Computed values

| Formula | Symmetry | Method | Computed energy band gap [eV] |
|---|---|---|---|
| TiNb2Te6 | C2/m | rev-vdW-DF2 | 0.00 |
| Cd₅OS₄ | Cmc2₁, No. 36 | HSE06+D3 | 1.55 |